Within PBE+D3, hcp elemental cadmium (P63/mmc, No. 194) is found to have a density of electronic states g(E) within roughly 0.4 eV on either side of the Fermi level of 0.247 states/eV per atom.

A neutral vacancy on the Sc sublattice (VSc) in L12 scandium trialuminide (32-atom simulation cell) was studied in GGA-PBE, where its density of electronic states g(E) within roughly 0.4 eV on either side of the Fermi level equals 0.351 states/eV per atom.